| crystal | space group | functional | remark | result |
|---|---|---|---|---|
| Rb2Na2Mg3ZnAs4 | Fmm2 | GGA-PBEsol | - | hole mass (harmonic mean over directions) 0.531 m_e; shear modulus (Hill average) 14.82 GPa; Young's modulus (Hill average) 36.72 GPa; highest zone-centre vibration of the computed cell 330.3 cm⁻¹; energy of mixing from RbNaMg2As2 and RbNaZn2As2 in the P4mm structure 0.479 meV/atom; Poisson's ratio (Hill average) 0.239 |
| MgTlI3 | P2_1/m | r²SCAN+rVV10+SOC | - | hole mass (harmonic mean over directions) 0.560 m_e |
| LuInB2O6 | R-3 | HSE | - | hole mass (harmonic mean over directions) 1.478 m_e; energy of mixing from LuBO3 and InBO3 in the R-3c structure -0.445 meV/atom |
| Li2ZnSiS4 | Pmn2_1 | r²SCAN+D4 | doubtful | hole mass (harmonic mean over directions) 1.317 m_e |
| MgGa2Se2STe | P1 | r²SCAN | doubtful | hole mass (harmonic mean over directions) 0.497 m_e |
| MgAu2GeS4 | I-4 | GGA-PBEsol | doubtful: the gap is so narrow that the bands may be inverted | hole mass (harmonic mean over directions) 0.166 m_e |
| GaNbO4 | P2_12_12 | DFT-LDA | - | hole mass (harmonic mean over directions) 1.673 m_e |
| Si2SSe3 | C2 | r²SCAN+D3(BJ)-ATM | - | hole mass (harmonic mean over directions) 0.962 m_e |
| ScNbS4 | P2/c | MVS | - | hole mass (harmonic mean over directions) 0.279 m_e |
| LiZnSbO4 | I-4 | GGA-PBEsol | doubtful | hole mass (harmonic mean over directions) 4.432 m_e |
| Ba2IrH5 | I4mm | GGA-PBEsol | doubtful: two programs disagree under PBEsol | hole mass (harmonic mean over directions) 1.517 m_e |
| Cd3MgSTe3 | R3m | r²SCAN | - | hole mass (harmonic mean over directions) 0.273 m_e |
| Ag2MgSnCl6 | R3 | r²SCAN | - | hole mass (harmonic mean over directions) 1.822 m_e |
| AsFCl2 | Cm | TASK | - | hole mass (harmonic mean over directions) 1.612 m_e |
| Mg2PbS3 | P-3m1 | SCAN+rVV10 | - | hole mass (harmonic mean over directions) 0.411 m_e |
| In2PbF4 | I4/mmm | r²SCAN+rVV10 | - | hole mass (harmonic mean over directions) 1.755 m_e; shear modulus (Hill average) 17.63 GPa; Young's modulus (Hill average) 45.02 GPa; elastic constant C11 55.51 GPa; elastic constant C12 35.23 GPa |